DFT results

According to hybrid DFT (HSE06), Cs2Ga3 in I4/mmm has a calculated band gap Eg of 0.17 eV.